Relaxed structures from a DFT study of an adlayer of N(CH3)2 on Al/Cu-terminated η2-CuAl(001) (axes b < c < a)

They can include metastable forms and reference structures, such as a clean host or a free molecule. Learned potentials proposed many of the starting structures, and made any amorphous part.

A slab (Al60C12Cu55H36N6), relaxed in rev-vdW-DF2 with the first 80 atoms held:
169
Lattice="11.861 0 0 -5.7262 10.3872 0 0 0 30" pbc="T T F"
Al 3.222 1.439 6
Cu 5.719 1.651 6.026
Al -0.295 3.516 6
Cu 2.202 3.728 6.026
Al 8.048 5.594 6
Cu -1.315 5.806 6.026
Al 4.531 7.671 6
Cu 7.028 7.883 6.026
Al 1.013 9.749 6
Cu 3.511 9.961 6.026
Al 8.217 1.863 6.053
Al 4.699 3.94 6.053
Al 1.182 6.018 6.053
Al -2.335 8.095 6.053
Al 6.008 10.173 6.053
Cu 1.074 1.818 7.314
Cu 9.417 3.895 7.314
Cu 5.9 5.973 7.314
Cu 2.382 8.05 7.314
Cu -1.135 10.128 7.314
Cu 10.333 1.429 7.399
Cu 6.815 3.507 7.399
Cu 3.298 5.584 7.399
Cu -0.219 7.662 7.399
Cu -3.737 9.739 7.399
Al 5.745 1.694 8.638
Al 2.228 3.772 8.638
Al -1.29 5.849 8.638
Al 7.054 7.926 8.638
Al 3.536 10.004 8.638
Al 2.954 0.985 8.86
Al -0.563 3.063 8.86
Al 7.78 5.14 8.86
Al 4.263 7.217 8.86
Al 0.745 9.295 8.86
Al 0.163 0.276 9.083
Al 8.507 2.353 9.083
Al 4.989 4.431 9.083
Al 1.472 6.508 9.083
Al -2.046 8.586 9.083
Cu 7.436 0.541 10.321
Cu 3.919 2.618 10.321
Cu 0.401 4.696 10.321
Cu -3.116 6.773 10.321
Cu 5.227 8.851 10.321
Cu 4.834 0.152 10.406
Cu 1.317 2.229 10.406
Cu -2.201 4.307 10.406
Cu 6.143 6.384 10.406
Cu 2.625 8.462 10.406
Al 9.552 0.107 11.668
Cu 0.189 0.319 11.694
Al 2.686 0.531 11.72
Al 6.035 2.185 11.668
Cu 8.532 2.397 11.694
Al -0.832 2.608 11.72
Al 2.517 4.262 11.668
Cu 5.015 4.474 11.694
Al 7.512 4.686 11.72
Al -1 6.34 11.668
Cu 1.497 6.551 11.694
Al 3.995 6.763 11.72
Al -4.518 8.417 11.668
Cu -2.02 8.629 11.694
Al 0.477 8.841 11.72
Cu 7.404 0.486 12.982
Cu 3.886 2.564 12.982
Cu 0.369 4.641 12.982
Cu -3.148 6.718 12.982
Cu 5.195 8.796 12.982
Cu 4.802 0.097 13.067
Cu 1.284 2.175 13.067
Cu -2.233 4.252 13.067
Cu 6.111 6.33 13.067
Cu 2.593 8.407 13.067
Al 0.214 0.362 14.305
Al 8.557 2.44 14.305
Al 5.04 4.517 14.305
Al 1.523 6.595 14.305
Al -1.995 8.672 14.305
Al -1.236 5.987 14.449
Al 5.827 1.8 14.452
Al 2.227 3.712 14.64
Al 7.09 7.983 14.6
Al 3.533 10.018 14.626
Al -0.601 3.107 14.71
Al 7.839 5.155 14.726
Al 4.284 7.228 14.674
Al 0.725 9.342 14.72
Al 3.027 1.017 14.851
Cu 6.766 3.325 16.044
Cu 0.619 5.077 15.986
Cu 3.186 5.425 16.002
Cu 10.193 1.323 16.091
Cu 4.175 3.038 16.103
Cu -0.318 7.504 16.094
Cu 7.717 0.949 16.187
Cu -2.883 7.244 16.207
Cu 5.479 9.304 16.159
Cu -3.765 9.587 16.172
Al 0.59 1.052 16.989
Al 5.405 5.2 16.965
Al 5.447 1.096 17.061
Al -1.586 5.35 17.057
Cu 4.244 7.441 17.094
Cu -0.442 3.217 17.21
Cu 7.811 5.291 17.178
Cu 0.942 9.312 17.167
Cu 3.004 1.23 17.424
Al 1.804 6.979 17.427
Al 8.838 2.983 17.536
Al 6.791 7.606 17.559
Al -1.655 9.091 17.677
Al 3.408 9.765 17.703
Al 1.903 3.984 17.892
N 2.648 2.604 19.047
N 1.828 5.721 19.004
H 4.614 3.393 19.051
H 6.565 2.296 19.206
N 8.375 3.347 19.303
H 3.936 5.714 19.317
H -0.274 5.832 19.262
N 6.578 7.702 19.381
H 6.36 9.785 19.413
H 10.547 1.391 19.469
H -2.644 6.939 19.481
N -1.596 8.768 19.493
N 3.461 10.168 19.503
H 0.73 1.886 19.616
C 3.925 2.868 19.727
H 6.548 5.623 19.681
H -1.735 4.415 19.761
H 5.308 0.074 19.938
C 7.191 2.824 19.942
C 0.642 5.874 19.866
C 3.013 5.948 19.863
H 1.881 8.834 19.918
H 4.402 1.927 20.04
C 1.724 2.051 20.056
C 6.432 8.934 20.107
C 9.961 0.793 20.183
H 3.076 6.998 20.19
C -2.193 7.651 20.186
C 9.224 4.034 20.258
C 6.477 6.56 20.257
H 2.099 1.089 20.448
H 6.582 3.625 20.408
H 0.66 6.852 20.378
C 2.561 9.526 20.438
C -0.987 9.669 20.448
H 3.785 3.479 20.637
H 0.591 5.08 20.635
H 9.3 1.477 20.735
H 8.698 4.884 20.73
H 5.514 8.913 20.722
H 7.431 2.102 20.75
H 2.959 5.317 20.765
H 5.517 6.562 20.817
H -1.447 7.114 20.807
H -4.578 9.131 20.794
H 10.655 0.37 20.937
H 1.605 2.745 20.913
H -2.983 7.982 20.888
H 7.281 6.543 21.021
H 1.928 10.267 20.968
H 9.559 3.369 21.081
H -0.28 9.129 21.111
H -1.739 10.147 21.114
H 3.11 8.961 21.225

A slab (Al60C12Cu55H36N6), relaxed in rev-vdW-DF2 with the first 80 atoms held:
169
Lattice="11.861 0 0 -5.7262 10.3872 0 0 0 30" pbc="T T F"
Al 3.222 1.439 6
Cu 5.719 1.651 6.026
Al -0.295 3.516 6
Cu 2.202 3.728 6.026
Al 8.048 5.594 6
Cu -1.315 5.806 6.026
Al 4.531 7.671 6
Cu 7.028 7.883 6.026
Al 1.013 9.749 6
Cu 3.511 9.961 6.026
Al 8.217 1.863 6.053
Al 4.699 3.94 6.053
Al 1.182 6.018 6.053
Al -2.335 8.095 6.053
Al 6.008 10.173 6.053
Cu 1.074 1.818 7.314
Cu 9.417 3.895 7.314
Cu 5.9 5.973 7.314
Cu 2.382 8.05 7.314
Cu -1.135 10.128 7.314
Cu 10.333 1.429 7.399
Cu 6.815 3.507 7.399
Cu 3.298 5.584 7.399
Cu -0.219 7.662 7.399
Cu -3.737 9.739 7.399
Al 5.745 1.694 8.638
Al 2.228 3.772 8.638
Al -1.29 5.849 8.638
Al 7.054 7.926 8.638
Al 3.536 10.004 8.638
Al 2.954 0.985 8.86
Al -0.563 3.063 8.86
Al 7.78 5.14 8.86
Al 4.263 7.217 8.86
Al 0.745 9.295 8.86
Al 0.163 0.276 9.083
Al 8.507 2.353 9.083
Al 4.989 4.431 9.083
Al 1.472 6.508 9.083
Al -2.046 8.586 9.083
Cu 7.436 0.541 10.321
Cu 3.919 2.618 10.321
Cu 0.401 4.696 10.321
Cu -3.116 6.773 10.321
Cu 5.227 8.851 10.321
Cu 4.834 0.152 10.406
Cu 1.317 2.229 10.406
Cu -2.201 4.307 10.406
Cu 6.143 6.384 10.406
Cu 2.625 8.462 10.406
Al 9.552 0.107 11.668
Cu 0.189 0.319 11.694
Al 2.686 0.531 11.72
Al 6.035 2.185 11.668
Cu 8.532 2.397 11.694
Al -0.832 2.608 11.72
Al 2.517 4.262 11.668
Cu 5.015 4.474 11.694
Al 7.512 4.686 11.72
Al -1 6.34 11.668
Cu 1.497 6.551 11.694
Al 3.995 6.763 11.72
Al -4.518 8.417 11.668
Cu -2.02 8.629 11.694
Al 0.477 8.841 11.72
Cu 7.404 0.486 12.982
Cu 3.886 2.564 12.982
Cu 0.369 4.641 12.982
Cu -3.148 6.718 12.982
Cu 5.195 8.796 12.982
Cu 4.802 0.097 13.067
Cu 1.284 2.175 13.067
Cu -2.233 4.252 13.067
Cu 6.111 6.33 13.067
Cu 2.593 8.407 13.067
Al 0.214 0.362 14.305
Al 8.557 2.44 14.305
Al 5.04 4.517 14.305
Al 1.523 6.595 14.305
Al -1.995 8.672 14.305
Al -1.236 5.987 14.449
Al 5.827 1.8 14.451
Al 2.227 3.712 14.64
Al 7.09 7.983 14.6
Al 3.533 10.018 14.625
Al -0.601 3.107 14.71
Al 7.84 5.156 14.728
Al 4.285 7.228 14.674
Al 0.725 9.342 14.72
Al 3.027 1.017 14.851
Cu 6.766 3.326 16.043
Cu 0.62 5.078 15.986
Cu 3.186 5.425 16.003
Cu 10.193 1.323 16.09
Cu 4.176 3.038 16.102
Cu -0.318 7.505 16.095
Cu 7.717 0.949 16.187
Cu -2.883 7.244 16.208
Cu 5.48 9.303 16.158
Cu -3.764 9.586 16.173
Al 0.589 1.051 16.99
Al 5.405 5.2 16.965
Al 5.447 1.095 17.061
Al -1.586 5.349 17.057
Cu 4.244 7.441 17.095
Cu -0.441 3.216 17.209
Cu 7.81 5.29 17.182
Cu 0.943 9.312 17.167
Cu 3.004 1.232 17.424
Al 1.805 6.98 17.426
Al 8.839 2.982 17.534
Al 6.791 7.606 17.561
Al -1.655 9.091 17.678
Al 3.41 9.767 17.703
Al 1.903 3.986 17.893
N 2.65 2.606 19.048
N 1.829 5.722 19.004
H 4.615 3.398 19.052
H 6.562 2.306 19.2
N 8.376 3.35 19.301
H 3.938 5.714 19.319
H -0.273 5.835 19.262
N 6.576 7.705 19.383
H 6.354 9.787 19.415
H 10.549 1.393 19.471
H -2.649 6.946 19.487
N -1.598 8.773 19.495
N 3.459 10.173 19.502
H 0.731 1.89 19.619
C 3.926 2.871 19.729
H 6.545 5.625 19.683
H -1.731 4.414 19.758
H 5.31 0.077 19.936
C 7.191 2.827 19.939
C 0.643 5.879 19.866
C 3.014 5.951 19.863
H 1.879 8.837 19.916
H 4.404 1.931 20.04
C 1.726 2.055 20.058
C 6.435 8.938 20.109
C 9.961 0.795 20.184
H 3.079 7.002 20.187
C -2.193 7.656 20.19
C 9.226 4.035 20.256
C 6.477 6.563 20.259
H 2.101 1.093 20.449
H 6.586 3.628 20.411
H 0.661 6.859 20.374
C 2.56 9.53 20.436
C -0.984 9.672 20.448
H 3.786 3.481 20.639
H 0.592 5.088 20.638
H 9.3 1.48 20.736
H 7.43 2.1 20.742
H 8.702 4.887 20.726
H 5.524 8.914 20.734
H 2.959 5.323 20.767
H 5.519 6.566 20.822
H -1.445 7.117 20.807
H -4.568 9.138 20.787
H 10.652 0.37 20.938
H 1.609 2.748 20.915
H -2.978 7.988 20.897
H 7.283 6.545 21.021
H 1.927 10.27 20.967
H 9.559 3.37 21.08
H -0.275 9.131 21.108
H -1.732 10.151 21.118
H 3.109 8.964 21.222

A slab (Al60C12Cu55H36N6), relaxed in rev-vdW-DF2 with the first 80 atoms held:
169
Lattice="11.861 0 0 -5.7262 10.3872 0 0 0 30" pbc="T T F"
Al 3.222 1.439 6
Cu 5.719 1.651 6.026
Al -0.295 3.516 6
Cu 2.202 3.728 6.026
Al 8.048 5.594 6
Cu -1.315 5.806 6.026
Al 4.531 7.671 6
Cu 7.028 7.883 6.026
Al 1.013 9.749 6
Cu 3.511 9.961 6.026
Al 8.217 1.863 6.053
Al 4.699 3.94 6.053
Al 1.182 6.018 6.053
Al -2.335 8.095 6.053
Al 6.008 10.173 6.053
Cu 1.074 1.818 7.314
Cu 9.417 3.895 7.314
Cu 5.9 5.973 7.314
Cu 2.382 8.05 7.314
Cu -1.135 10.128 7.314
Cu 10.333 1.429 7.399
Cu 6.815 3.507 7.399
Cu 3.298 5.584 7.399
Cu -0.219 7.662 7.399
Cu -3.737 9.739 7.399
Al 5.745 1.694 8.638
Al 2.228 3.772 8.638
Al -1.29 5.849 8.638
Al 7.054 7.926 8.638
Al 3.536 10.004 8.638
Al 2.954 0.985 8.86
Al -0.563 3.063 8.86
Al 7.78 5.14 8.86
Al 4.263 7.217 8.86
Al 0.745 9.295 8.86
Al 0.163 0.276 9.083
Al 8.507 2.353 9.083
Al 4.989 4.431 9.083
Al 1.472 6.508 9.083
Al -2.046 8.586 9.083
Cu 7.436 0.541 10.321
Cu 3.919 2.618 10.321
Cu 0.401 4.696 10.321
Cu -3.116 6.773 10.321
Cu 5.227 8.851 10.321
Cu 4.834 0.152 10.406
Cu 1.317 2.229 10.406
Cu -2.201 4.307 10.406
Cu 6.143 6.384 10.406
Cu 2.625 8.462 10.406
Al 9.552 0.107 11.668
Cu 0.189 0.319 11.694
Al 2.686 0.531 11.72
Al 6.035 2.185 11.668
Cu 8.532 2.397 11.694
Al -0.832 2.608 11.72
Al 2.517 4.262 11.668
Cu 5.015 4.474 11.694
Al 7.512 4.686 11.72
Al -1 6.34 11.668
Cu 1.497 6.551 11.694
Al 3.995 6.763 11.72
Al -4.518 8.417 11.668
Cu -2.02 8.629 11.694
Al 0.477 8.841 11.72
Cu 7.404 0.486 12.982
Cu 3.886 2.564 12.982
Cu 0.369 4.641 12.982
Cu -3.148 6.718 12.982
Cu 5.195 8.796 12.982
Cu 4.802 0.097 13.067
Cu 1.284 2.175 13.067
Cu -2.233 4.252 13.067
Cu 6.111 6.33 13.067
Cu 2.593 8.407 13.067
Al 0.214 0.362 14.305
Al 8.557 2.44 14.305
Al 5.04 4.517 14.305
Al 1.523 6.595 14.305
Al -1.995 8.672 14.305
Al -1.236 5.987 14.449
Al 5.827 1.8 14.451
Al 2.227 3.713 14.64
Al 7.09 7.983 14.6
Al 3.533 10.018 14.626
Al -0.602 3.107 14.709
Al 7.84 5.156 14.729
Al 4.285 7.228 14.676
Al 0.725 9.342 14.72
Al 3.027 1.017 14.85
Cu 6.765 3.326 16.042
Cu 0.619 5.078 15.986
Cu 3.184 5.425 16.004
Cu 10.193 1.323 16.09
Cu 4.175 3.038 16.102
Cu -0.319 7.505 16.095
Cu 7.716 0.949 16.186
Cu -2.884 7.244 16.209
Cu 5.479 9.303 16.158
Cu -3.765 9.586 16.173
Al 0.588 1.051 16.99
Al 5.403 5.201 16.965
Al 5.447 1.095 17.059
Al -1.587 5.349 17.057
Cu 4.24 7.444 17.097
Cu -0.443 3.216 17.209
Cu 7.809 5.29 17.183
Cu 0.945 9.312 17.167
Cu 3.003 1.231 17.422
Al 1.802 6.978 17.429
Al 8.837 2.983 17.532
Al 6.789 7.606 17.561
Al -1.655 9.092 17.678
Al 3.411 9.772 17.704
Al 1.899 3.984 17.894
N 2.647 2.603 19.047
N 1.824 5.719 19.006
H 4.611 3.396 19.053
H 6.557 2.309 19.191
N 8.368 3.355 19.297
H 3.932 5.712 19.321
H -0.278 5.834 19.262
N 6.569 7.705 19.382
H 6.343 9.787 19.41
H 10.543 1.408 19.469
H -2.659 6.956 19.488
N -1.596 8.776 19.494
N 3.461 10.181 19.503
H 0.73 1.883 19.618
C 3.924 2.867 19.728
H 6.544 5.626 19.686
H -1.746 4.429 19.758
H 5.326 0.071 19.933
C 7.184 2.826 19.933
C 0.637 5.874 19.868
C 3.008 5.946 19.867
H 1.892 8.835 19.923
H 4.403 1.925 20.036
C 1.724 2.047 20.057
C 6.425 8.939 20.106
C 9.961 0.806 20.183
H 3.072 6.995 20.195
C -2.198 7.664 20.191
C 9.214 4.042 20.255
C 6.473 6.565 20.26
H 2.101 1.085 20.444
H 6.578 3.623 20.409
H 0.656 6.851 20.381
C 2.572 9.529 20.441
C -0.972 9.67 20.445
H 3.784 3.473 20.641
H 0.584 5.079 20.635
H 9.3 1.486 20.742
H 7.425 2.094 20.732
H 8.684 4.889 20.728
H 5.512 8.916 20.729
H 2.953 5.313 20.768
H 5.515 6.566 20.822
H -1.453 7.12 20.807
H -4.58 9.142 20.785
H 10.659 0.382 20.933
H 1.607 2.739 20.916
H -2.981 8.001 20.898
H 7.278 6.551 21.022
H 1.94 10.264 20.98
H 9.552 3.377 21.076
H -0.264 9.123 21.102
H -1.714 10.153 21.119
H 3.13 8.963 21.221

A slab (Al60C12Cu55H36N6), relaxed in rev-vdW-DF2 with the first 80 atoms held:
169
Lattice="11.861 0 0 -5.7262 10.3872 0 0 0 30" pbc="T T F"
Al 3.222 1.439 6
Cu 5.719 1.651 6.026
Al -0.295 3.516 6
Cu 2.202 3.728 6.026
Al 8.048 5.594 6
Cu -1.315 5.806 6.026
Al 4.531 7.671 6
Cu 7.028 7.883 6.026
Al 1.013 9.749 6
Cu 3.511 9.961 6.026
Al 8.217 1.863 6.053
Al 4.699 3.94 6.053
Al 1.182 6.018 6.053
Al -2.335 8.095 6.053
Al 6.008 10.173 6.053
Cu 1.074 1.818 7.314
Cu 9.417 3.895 7.314
Cu 5.9 5.973 7.314
Cu 2.382 8.05 7.314
Cu -1.135 10.128 7.314
Cu 10.333 1.429 7.399
Cu 6.815 3.507 7.399
Cu 3.298 5.584 7.399
Cu -0.219 7.662 7.399
Cu -3.737 9.739 7.399
Al 5.745 1.694 8.638
Al 2.228 3.772 8.638
Al -1.29 5.849 8.638
Al 7.054 7.926 8.638
Al 3.536 10.004 8.638
Al 2.954 0.985 8.86
Al -0.563 3.063 8.86
Al 7.78 5.14 8.86
Al 4.263 7.217 8.86
Al 0.745 9.295 8.86
Al 0.163 0.276 9.083
Al 8.507 2.353 9.083
Al 4.989 4.431 9.083
Al 1.472 6.508 9.083
Al -2.046 8.586 9.083
Cu 7.436 0.541 10.321
Cu 3.919 2.618 10.321
Cu 0.401 4.696 10.321
Cu -3.116 6.773 10.321
Cu 5.227 8.851 10.321
Cu 4.834 0.152 10.406
Cu 1.317 2.229 10.406
Cu -2.201 4.307 10.406
Cu 6.143 6.384 10.406
Cu 2.625 8.462 10.406
Al 9.552 0.107 11.668
Cu 0.189 0.319 11.694
Al 2.686 0.531 11.72
Al 6.035 2.185 11.668
Cu 8.532 2.397 11.694
Al -0.832 2.608 11.72
Al 2.517 4.262 11.668
Cu 5.015 4.474 11.694
Al 7.512 4.686 11.72
Al -1 6.34 11.668
Cu 1.497 6.551 11.694
Al 3.995 6.763 11.72
Al -4.518 8.417 11.668
Cu -2.02 8.629 11.694
Al 0.477 8.841 11.72
Cu 7.404 0.486 12.982
Cu 3.886 2.564 12.982
Cu 0.369 4.641 12.982
Cu -3.148 6.718 12.982
Cu 5.195 8.796 12.982
Cu 4.802 0.097 13.067
Cu 1.284 2.175 13.067
Cu -2.233 4.252 13.067
Cu 6.111 6.33 13.067
Cu 2.593 8.407 13.067
Al 0.214 0.362 14.305
Al 8.557 2.44 14.305
Al 5.04 4.517 14.305
Al 1.523 6.595 14.305
Al -1.995 8.672 14.305
Al 5.825 1.794 14.45
Al 2.247 3.81 14.55
Al -1.219 5.976 14.466
Al 7.087 7.978 14.588
Al 3.527 10.011 14.624
Al -0.58 3.116 14.709
Al 7.852 5.159 14.747
Al 4.282 7.221 14.689
Al 0.718 9.337 14.701
Al 3 1.022 14.822
Cu 6.744 3.342 16.033
Cu 10.197 1.313 16.063
Cu 4.149 3.025 16.071
Cu 0.653 5.101 16.099
Cu 3.154 5.445 16.076
Cu -0.309 7.514 16.097
Cu -3.758 9.56 16.143
Cu 7.724 0.976 16.174
Cu -2.885 7.223 16.199
Cu 5.478 9.296 16.154
Al 0.587 1.006 16.973
Al 5.381 5.203 16.999
Al 5.478 1.144 17.078
Al -1.57 5.373 17.099
Cu 4.218 7.463 17.111
Cu 0.949 9.359 17.123
Cu -0.481 3.193 17.186
Cu 7.801 5.284 17.217
Cu 3.059 1.119 17.383
Al 8.834 2.984 17.509
Al 2.008 3.428 17.476
Al 1.75 7.045 17.561
Al 6.791 7.611 17.561
Al -1.635 9.099 17.654
Al 3.41 9.804 17.704
N 2.63 2.566 19.068
H 4.527 3.495 19.086
H 6.497 2.474 19.159
N 8.34 3.471 19.247
N 1.754 6.528 19.326
H 10.547 1.505 19.418
N 6.564 7.744 19.377
H 6.322 9.823 19.381
H -0.249 5.966 19.485
H -2.631 7.008 19.515
N -1.605 8.848 19.476
N 3.453 10.286 19.482
H 0.742 1.747 19.572
H 3.706 7.26 19.629
H -1.734 4.487 19.712
H 6.572 5.671 19.702
C 3.841 2.977 19.773
H 5.267 0.188 19.873
C 7.159 2.948 19.9
C 1.7 1.999 20.049
H 0.879 4.695 20.007
H 3.518 5.543 20.028
C 0.712 5.797 19.993
H 1.891 8.935 19.963
C 9.973 0.906 20.142
C 3.002 6.522 20.056
C 6.405 8.984 20.087
H 4.367 2.109 20.203
C 9.21 4.134 20.206
C -2.179 7.738 20.2
C 6.49 6.612 20.27
H 6.586 3.741 20.42
C 2.541 9.684 20.439
C -0.984 9.767 20.405
H 2.117 1.081 20.5
H 3.599 3.66 20.608
H 9.326 1.59 20.711
H 7.406 2.183 20.663
H 8.707 4.998 20.672
H 5.487 8.962 20.704
H 5.536 6.6 20.834
H -1.418 7.224 20.819
H -4.605 9.198 20.768
H 7.62 0.063 20.91
H 10.681 0.48 20.881
H 1.489 2.718 20.864
H -2.966 8.078 20.902
H 9.522 3.461 21.029
H 0.598 6.123 21.048
H 7.301 6.622 21.026
H -0.239 9.248 21.04
H 2.842 6.781 21.122
H -1.727 10.225 21.094
H 3.094 9.187 21.265

A slab (Al60C14Cu55H42N7), relaxed in rev-vdW-DF2 with the first 80 atoms held:
178
Lattice="11.861 0 0 -5.7262 10.3872 0 0 0 30" pbc="T T F"
Al 3.222 1.439 6
Cu 5.719 1.651 6.026
Al -0.295 3.516 6
Cu 2.202 3.728 6.026
Al 8.048 5.594 6
Cu -1.315 5.806 6.026
Al 4.531 7.671 6
Cu 7.028 7.883 6.026
Al 1.013 9.749 6
Cu 3.511 9.961 6.026
Al 8.217 1.863 6.053
Al 4.699 3.94 6.053
Al 1.182 6.018 6.053
Al -2.335 8.095 6.053
Al 6.008 10.173 6.053
Cu 1.074 1.818 7.314
Cu 9.417 3.895 7.314
Cu 5.9 5.973 7.314
Cu 2.382 8.05 7.314
Cu -1.135 10.128 7.314
Cu 10.333 1.429 7.399
Cu 6.815 3.507 7.399
Cu 3.298 5.584 7.399
Cu -0.219 7.662 7.399
Cu -3.737 9.739 7.399
Al 5.745 1.694 8.638
Al 2.228 3.772 8.638
Al -1.29 5.849 8.638
Al 7.054 7.926 8.638
Al 3.536 10.004 8.638
Al 2.954 0.985 8.86
Al -0.563 3.063 8.86
Al 7.78 5.14 8.86
Al 4.263 7.217 8.86
Al 0.745 9.295 8.86
Al 0.163 0.276 9.083
Al 8.507 2.353 9.083
Al 4.989 4.431 9.083
Al 1.472 6.508 9.083
Al -2.046 8.586 9.083
Cu 7.436 0.541 10.321
Cu 3.919 2.618 10.321
Cu 0.401 4.696 10.321
Cu -3.116 6.773 10.321
Cu 5.227 8.851 10.321
Cu 4.834 0.152 10.406
Cu 1.317 2.229 10.406
Cu -2.201 4.307 10.406
Cu 6.143 6.384 10.406
Cu 2.625 8.462 10.406
Al 9.552 0.107 11.668
Cu 0.189 0.319 11.694
Al 2.686 0.531 11.72
Al 6.035 2.185 11.668
Cu 8.532 2.397 11.694
Al -0.832 2.608 11.72
Al 2.517 4.262 11.668
Cu 5.015 4.474 11.694
Al 7.512 4.686 11.72
Al -1 6.34 11.668
Cu 1.497 6.551 11.694
Al 3.995 6.763 11.72
Al -4.518 8.417 11.668
Cu -2.02 8.629 11.694
Al 0.477 8.841 11.72
Cu 7.404 0.486 12.982
Cu 3.886 2.564 12.982
Cu 0.369 4.641 12.982
Cu -3.148 6.718 12.982
Cu 5.195 8.796 12.982
Cu 4.802 0.097 13.067
Cu 1.284 2.175 13.067
Cu -2.233 4.252 13.067
Cu 6.111 6.33 13.067
Cu 2.593 8.407 13.067
Al 0.214 0.362 14.305
Al 8.557 2.44 14.305
Al 5.04 4.517 14.305
Al 1.523 6.595 14.305
Al -1.995 8.672 14.305
Al 5.838 1.82 14.426
Al 2.282 3.826 14.505
Al -0.552 3.097 14.64
Al -1.265 5.935 14.588
Al 7.106 7.964 14.602
Al 3.531 10.007 14.586
Al 0.717 9.356 14.715
Al 2.988 0.998 14.794
Al 7.856 5.185 14.824
Al 4.273 7.259 14.816
Cu 10.212 1.338 15.919
Cu 4.175 3.015 16.031
Cu 0.645 5.056 16.014
Cu 7.693 0.967 16.082
Cu 6.783 3.33 16.066
Cu 3.123 5.44 16.109
Cu -0.291 7.563 16.119
Cu 5.446 9.253 16.201
Cu -3.778 9.525 16.162
Cu -2.81 7.215 16.39
Al 0.567 1.047 16.877
Al 5.45 5.32 16.866
Al 5.474 1.039 16.974
Cu -0.599 3.229 17.085
Cu 1.095 9.287 17.164
Cu 3.052 1.107 17.302
Cu 7.93 5.241 17.341
Cu 3.974 7.588 17.317
Al 1.991 3.358 17.353
Al -1.277 5.562 17.556
Al 3.478 10.162 17.629
Al 6.779 7.557 17.676
Al -1.678 9.173 17.729
Al 8.869 2.79 17.785
Al 1.414 6.747 17.833
H 4.513 3.494 18.78
N 2.696 2.502 18.952
H 6.363 2.901 19.013
N 9.15 1.183 19.112
H 0.337 3.747 19.146
N 8.106 4.053 19.09
H 3.203 5.058 19.073
N 0.048 5.857 19.112
N 2.866 7.11 19.058
H -4.944 10.019 19.088
H -0.693 1.761 19.209
C 3.954 2.933 19.533
H 6.08 4.583 19.482
N 6.463 7.996 19.453
H 5.223 9.709 19.517
H 7.163 0.71 19.619
C 6.777 3.735 19.591
H 2.124 8.981 19.628
N -1.774 9.366 19.595
H 5.469 0.408 19.677
H 0.948 1.561 19.654
C 3.442 5.931 19.687
C 6.264 9.397 19.723
C 0.391 4.613 19.822
H -1.975 4.914 19.796
H 4.535 5.99 19.762
H -0.34 7.825 19.781
C 10.32 1.621 19.887
H 4.559 2.079 19.855
C 1.923 1.879 20.018
H -3.241 7.929 20.004
C 2.79 8.202 20.021
C 8.095 0.989 20.114
C 8.856 4.756 20.127
C -0.165 6.829 20.194
H 3.778 8.644 20.23
H 1.394 4.665 20.264
C -0.812 10.13 20.347
H 2.444 0.987 20.399
H 10.115 2.585 20.379
H 3.796 3.568 20.427
H 8.428 5.744 20.355
H 6.395 6.152 20.481
C -2.624 8.664 20.527
H 10.584 0.901 20.678
H 7.94 1.907 20.695
H 6.785 3.457 20.662
H -0.316 4.43 20.651
H 3.043 5.774 20.709
C 6.34 7.227 20.672
H 8.372 0.202 20.837
H -1.036 6.538 20.804
H 6.49 9.651 20.775
H 1.77 2.574 20.87
H 0.704 6.843 20.87
H -0.072 9.489 20.881
H 2.376 7.866 20.992
H 4.425 0.361 21.13
H 8.886 4.179 21.076
H -3.297 9.362 21.066
H 5.384 7.422 21.196
H -2.037 8.157 21.318
H 7.142 7.474 21.401
